First-principles data

According to one-shot HSE06 on r2SCAN+rVV10 orbitals and geometries, a freestanding ZrO₂ membrane with (011) faces and 8 cation layers, derived from the polar oIII polymorph (Pca2_1) (polar axis c, with 4 H2O taken up on each face and 1 × (H⁺ taken off on the positive face and H⁺ added on the negative face) per 38 Å² cell) (remark: not checked against measurements) has a surface energy (mean of both faces, relative to the crystal and free H2O at 0 K) of -0.26 J/m^2, an E_rel w.r.t. monoclinic P21/c bulk and H₂O(g) at 0 K of -13.8 meV per cation and a parent bulk phase energy with the monoclinic (P21/c) bulk set to zero of 62.4 meV per cation.

According to LDA on r2SCAN+rVV10 geometries, a free-standing (011) film of 8 cation layers cut from monoclinic (P21/c) HfO2 (with 3 H2O taken up on each face per 37 Å² cell) (remark: the same calculation in r2SCAN+rVV10 missed its lab check) has a surface energy (mean of both faces, relative to the crystal and free H2O at 0 K) of -0.55 J/m^2 and a ΔE per adsorbed H₂O with respect to the clean film (negative when adsorption is favored) of -1.845 eV.